Simulation summary

| Crystal | Case | Theory | Remark | Result |
|---|---|---|---|---|
| a shorted capacitor of wurtzite Al0.75Sc0.25N (0001) between Ta-ended TaC(111) electrodes | 8 cation planes thick, ordered alloy with zigzag chains of the rarer cation, rock-salt TaC strained to fit the film, abrupt single-domain model, at the interface that the polarization points toward | r2SCAN+rVV10 | not checked against measurements | area-normalised count of contacts from film nitrogen to electrode tantalum 2.8 per nm²; shortest contact distance between film N and electrode Ta atoms 2.62 Å; average N(film)–Ta(electrode) contact distance 2.62 Å; area-normalised count of contacts from film aluminum to electrode tantalum 25.1 per nm²; shortest contact distance between film Al and electrode Ta atoms 2.90 Å; average Al(film)–Ta(electrode) contact distance 2.93 Å |
| a shorted capacitor of wurtzite Al0.67Sc0.33N (0001) between Ta-ended TaC(111) electrodes | 8 cation planes thick, ordered alloy with zigzag chains of the rarer cation, rock-salt TaC strained to fit the film, abrupt single-domain model, at the interface that the polarization points away from | r2SCAN+rVV10 | not checked against measurements | area-normalised count of contacts from film nitrogen to electrode tantalum 10.9 per nm²; shortest contact distance between film N and electrode Ta atoms 2.07 Å; average N(film)–Ta(electrode) contact distance 2.12 Å; area-normalised count of contacts from film scandium to electrode tantalum 10.9 per nm²; shortest contact distance between film Sc and electrode Ta atoms 3.14 Å; average Sc(film)–Ta(electrode) contact distance 3.15 Å |
| wurtzite-type Al0.67Sc0.33N(0001) capacitor with Ta-terminated TaN(111) electrodes at zero bias | 8 cation monolayers, zigzag-chain minority-cation order, rs-TaN epitaxially strained to the film, abrupt interfaces, single-domain state, values for the interface that P points toward | r2SCAN+rVV10 | not checked against measurements; the electrode is strained by up to 5.4% | area-normalised count of contacts from film nitrogen to electrode tantalum 7.2 per nm²; shortest contact distance between film N and electrode Ta atoms 2.42 Å; average N(film)–Ta(electrode) contact distance 2.48 Å; area-normalised count of contacts from film aluminum to electrode tantalum 21.7 per nm²; shortest contact distance between film Al and electrode Ta atoms 2.78 Å; average Al(film)–Ta(electrode) contact distance 2.84 Å |